{"formula": "AgF", "case": "sheet, +2% biaxial strain in its plane", "xc": "HSE06", "electron affinity [eV]": 4.84}
{"formula": "cadmium(II) bromide", "case": "two-dimensional structure, +2% uniaxial strain in its plane, at right angles to a shortest lattice vector, other dimensions held", "xc": "PBEsol", "electron affinity [eV]": 3.92}
{"formula": "GeBiSbS4", "case": "two-dimensional structure", "xc": "HSE06", "remark": "doubtful", "electron affinity [eV]": 5.94}
{"formula": "Ge3TeSeS4", "case": "sheet, on the lattice of Sn3TeSeS4", "xc": "LDA", "remark": "doubtful", "electron affinity [eV]": 6.02}
{"formula": "USbAsO6", "case": "two-dimensional structure", "xc": "r²SCAN", "remark": "doubtful", "electron affinity [eV]": 4.19}
{"formula": "ScTeCl", "case": "two-dimensional structure", "xc": "PBEsol", "remark": "doubtful", "electron affinity [eV]": 4.61}
{"formula": "GeSb2Se4", "case": "two-dimensional structure", "xc": "rev-vdW-DF2", "remark": "doubtful", "electron affinity [eV]": 4.97}
{"formula": "InSiTe3", "case": "two-dimensional structure, -1.5% biaxial strain in its plane", "xc": "r²SCAN", "electron affinity [eV]": 4.28}
{"formula": "WMoS3Te", "case": "two-dimensional structure, +1.6% biaxial strain in its plane", "xc": "WC", "remark": "doubtful", "electron affinity [eV]": 4.74}
{"formula": "Sn2SeTe", "case": "sheet, +1% biaxial strain in its plane", "xc": "LAK", "remark": "doubtful: it relaxed to a cell whose proportions differ from the given one's by over 8%", "electron affinity [eV]": 3.10}
{"formula": "Pt2SSe3", "case": "sheet", "xc": "r²SCAN", "remark": "doubtful", "electron affinity [eV]": 4.61}
{"formula": "stannic oxide", "case": "two-dimensional structure", "xc": "r²SCAN", "electron affinity [eV]": 5.35}